DFT results

tetragonal Sr2TiRuO6 (I4/m, No. 87), 5 GPa by DFT (PBEsol) → density of states within about 0.2 eV of the Fermi energy 0.296 states/eV per atom, spin polarisation in the vicinity of the Fermi level -38.74 %, maximum site-projected spin moment 1.106 Bohr magnetons
rhombohedral VS2 (R3m, No. 160) by HSE06+D3(BJ) (remark: doubtful) → calculated E_gap 0.40 eV